Calculated properties

Q: What does rev-vdW-DF2 give for CH3C(CH2)CH3 adsorbed on Al-terminated D023-ZrAl3(110) (remark: this method missed its lab check on binding energies)?
A: The Gibbs adsorption energy within the harmonic approximation at 200 °C and 10 Pa is 0.42 eV, the Gibbs adsorption energy within the harmonic approximation at 300 °C and 10 Pa is 0.69 eV and the Gibbs adsorption energy within the harmonic approximation at 400 °C and 10 Pa is 0.95 eV.

Q: What does rev-vdW-DF2 give for Ni(iPr-amd)2 adsorbed on Al-terminated Ni2Al3(10-11) (iPr-amd: N,N'-diisopropylacetamidinate) (remark: this method missed its lab check on binding energies; some starts fell apart, so it may be short-lived)?
A: The Gibbs adsorption energy within the harmonic approximation at 200 °C and 10 Pa is -3.37 eV, the Gibbs adsorption energy within the harmonic approximation at 300 °C and 10 Pa is -2.99 eV and the Gibbs adsorption energy within the harmonic approximation at 400 °C and 10 Pa is -2.61 eV.

Q: What does r²SCAN+rVV10//rev-vdW-DF2 give for Ni(dmap)2 adsorbed on Al-terminated NiAl(100) (dmap: 1-dimethylamino-2-propoxide) (remark: the same calculation in rev-vdW-DF2 missed its lab check on binding energies; a bond is so stretched that an adsorbate may be little more than its pieces)?
A: The Gibbs adsorption energy within the harmonic approximation at 200 °C and 10 Pa is -4.44 eV, the Gibbs adsorption energy within the harmonic approximation at 300 °C and 10 Pa is -4.14 eV and the Gibbs adsorption energy within the harmonic approximation at 400 °C and 10 Pa is -3.85 eV.

Q: What does rev-vdW-DF2 give for Al(N(CH3)2)F2 adsorbed on Al/Ru-terminated RuAl(110) (remark: this method missed its lab check on binding energies)?
A: The Gibbs adsorption energy within the harmonic approximation at 200 °C and 10 Pa is -0.92 eV, the Gibbs adsorption energy within the harmonic approximation at 300 °C and 10 Pa is -0.63 eV and the Gibbs adsorption energy within the harmonic approximation at 400 °C and 10 Pa is -0.35 eV.

Q: What does r²SCAN+rVV10//rev-vdW-DF2 give for BH2OC(CF3)(CHC(CF3)(O)) on Ir(100) (remark: the same calculation in rev-vdW-DF2 missed its lab check on binding energies; a lower, chelated state may have been missed; some starts fell apart, so it may be short-lived)?
A: The Gibbs adsorption energy within the harmonic approximation at 200 °C and 10 Pa is -1.14 eV, the Gibbs adsorption energy within the harmonic approximation at 300 °C and 10 Pa is -0.83 eV and the Gibbs adsorption energy within the harmonic approximation at 400 °C and 10 Pa is -0.53 eV.